ordered ZnSe$_{0.8}$S$_{0.2}$ [No. 156] by HSE06 (remark: or more) → HSE06 hole effective mass along the heaviest direction 50 m₀